{"compound": "HfAu5", "space_group": "Cmmm", "method": "TASK", "DOS within ~0.2 eV of EF [states/eV per atom]": 0.367}
{"compound": "OSc6Sn2", "system": "(0001)-oriented film, thickness t ≈ 10 Å (ordered-cell indices), Al substitution at the outermost Sc sites", "method": "DFT-PBEsol", "DOS within ~0.2 eV of EF [states/eV per atom]": 0.761}